formula & symmetry & system & functional & remark & result \\
\hline
zinc-blende GeSi & F-43m & interstitial N & r2SCAN with HSE06 band edges & a lower state may be missing & highest stable charge q 1 e; lowest charge state that is stable -1 e \\
the gas-phase dissociative electron attachment e⁻ + CrOCl2 → CrCl2⁻ + O & - & - & CCSD(T)//ωB97X-D3(BJ) & not checked against measurements; some of this molecule's thresholds have a large triples correction & reaction threshold energy from thermochemistry at 0 K 2.51 eV \\